First-principles data

When an O vacancy in amorphous In-Ga-Zn oxide (In:Ga:Zn = 1:3:6) (154-atom sample no. 4) is calculated with r2SCAN (remark: a learned potential made the glass; not checked against measurements), the average site energy over all O sites, referenced to the lowest-energy configuration found, q = +2, local relaxation only is 1.45 eV and the σ(E) across all O sites, charge state +2, local relaxation only is 0.70 eV.
We ran RPBE ΔSCF on r2SCAN+rVV10 geometries on an N atom (in C6H15NSi; bonded to 2 C and Si, and to W of the surface) of reacted SiH3(NiPr2) (split into C6H16NSi (on W) and H (on W)) on bare W(110) (coverage 0.88 per nm²) (remark: its lab check passed, but had no case like this; other products may be lower) and found that its EB(N 1s) (EF = 0, calibrated to one experimental line) is 398.61 eV.
We ran harmonic transition-state theory on r2SCAN+rVV10//rev-vdW-DF2 on Al(CH3CH(CH2)CH3)F* → Al(CH3CH(CH2)CH3)* + F* on Al-terminated RuAl(100) (remark: the same calculation in rev-vdW-DF2 missed its lab check on barriers) and found that its log10 of the forward rate constant in s⁻¹ at 200 °C is 1.6, its log10 of the forward rate constant in s⁻¹ at 300 °C is 3.6, its log10 of the forward rate constant in s⁻¹ at 400 °C is 5.0 and its base-10 logarithm of the per-site reverse rate constant in s⁻¹ at 300 °C and unit coverages is 10.8.
We ran HSE06 on r2SCAN geometries on an O atom (bonded to 2 Ga and 1 Zn at 1.83 to 1.93 Å) in non-crystalline Ga-Zn oxide of metal composition Ga:Zn = 1:1 (sample 1, generated by quenching, no defect introduced) (remark: such values missed their lab check; a learned potential made the glass) and found that its nuclear quadrupole coupling constant C_Q of ¹⁷O is 5.35 MHz.